DFT results

According to r2SCAN meta-GGA, CsBrO3 in R3m (remark: without LO-TO splitting) has a highest zone-center phonon frequency of 802 cm-1. At the r2SCAN+rVV10 level, tachyhydrite (CaMg2Cl6·12H2O) (remark: has imaginary modes; without LO-TO splitting) shows a highest zone-center phonon frequency of 3771 cm-1. At the r2SCAN+U level, SrLaCrO4 in I4mm (remark: without LO-TO splitting) shows a highest zone-center phonon frequency of 634 cm-1. According to r2SCAN meta-GGA, Co3NiSi8 in Pm-3m (remark: without LO-TO splitting) has a highest zone-center phonon frequency of 412 cm-1.